Hf3S4 in Cmmm was studied in DFT (r2SCAN), where its net magnetization equals 0.00 μB/atom.

Within r2SCAN+rVV10, HgIn2SeTe3 in P2_12_12_1 is found to have a net magnetization of 0.00 μB/atom.

Within DFT (r2SCAN), BiKP2S6 in R3 is found to have a net magnetization of 0.00 μB/atom.

Ti5O8 in C2/m was studied in DFT (r2SCAN), where its net magnetization equals 0.00 μB/atom.

Within DFT (r2SCAN), InN4PZn2 in Pmn2_1 is found to have a net magnetization of 0.00 μB/atom.

Within DFT (r2SCAN), CaTh4P5 in I4/m is found to have a net magnetization of 0.00 μB/atom.

Within DFT (r2SCAN), Al6Ca3O12Sr in R3m is found to have a net magnetization of 0.00 μB/atom.

Al4SiC2 in Fd-3m was studied in DFT (r2SCAN), where its net magnetization equals 0.00 μB/atom.

Within DFT (r2SCAN), AlAsSi2 in R3m is found to have a net magnetization of 0.00 μB/atom.

Within DFT (r2SCAN), SnMo2O8 in P213 is found to have a net magnetization of 0.00 μB/atom.

Within r2SCAN0, K2HfO3 in Pmc21 is found to have a net magnetization of 0.00 μB/atom.

MoSiP2S in P3m1 was studied in r2SCAN+rVV10, where its net magnetization equals 0.00 μB/atom.

Within r2SCAN+rVV10, WO2 in R3m is found to have a net magnetization of 0.00 μB/atom.

AgBiGe2Se4 in Cm was studied in r2SCAN+D4, where its net magnetization equals 0.00 μB/atom.

Within r2SCAN+rVV10, Mo2SeTe3 in P6_3/mmc is found to have a net magnetization of 0.00 μB/atom.

Ti4ZnB6 in Cmmm was studied in DFT (r2SCAN), where its net magnetization equals 0.00 μB/atom.

Within r2SCAN+rVV10, Ag3P6Pb2Si3 in I-43m is found to have a net magnetization of 0.00 μB/atom.

pyrite-type manganese ditelluride was studied in r2SCAN+rVV10, where its net magnetization equals 0.00 μB/atom.

Within r2SCAN+rVV10, BiSbZn in P4_12_12 is found to have a net magnetization of 0.00 μB/atom.

AlBaO6TiY in Cm was studied in DFT (r2SCAN), where its net magnetization equals 0.00 μB/atom.

Within r2SCAN+rVV10, Ni3GaTe2 in R3m is found to have a net magnetization of 0.00 μB/atom.

Be2Li2S5Si in P1 was studied in hybrid DFT (HSE06), where its net magnetization equals 0.00 μB/atom.

BaLaO6ScTa in F-43m was studied in DFT (r2SCAN), where its net magnetization equals 0.00 μB/atom.

Within r2SCAN+rVV10, LaSeS in P21/c is found to have a net magnetization of 0.00 μB/atom.

Within DFT (r2SCAN), Sr2C12HF in P-6m2 is found to have a net magnetization of 0.00 μB/atom.

Within DFT (r2SCAN), CuAlGeSiAs4 in I-4 is found to have a net magnetization of 0.00 μB/atom.

CdGa2P4Si in P-42m was studied in DFT (r2SCAN), where its net magnetization equals 0.00 μB/atom.

H4ScTi in P4/mmm was studied in r2SCAN+rVV10, where its net magnetization equals 0.00 μB/atom.

Within rev-vdW-DF2, ClHgI2 in P1 is found to have a net magnetization of 0.00 μB/atom.

Within r2SCAN+rVV10, CsCuS3Se in P2_13 is found to have a net magnetization of 0.00 μB/atom.

Within DFT (r2SCAN), NNb4O3 in Pm-3m is found to have a net magnetization of 0.01 μB/atom.

Within r2SCAN+rVV10, In2S4Te in I4/m is found to have a net magnetization of 0.00 μB/atom.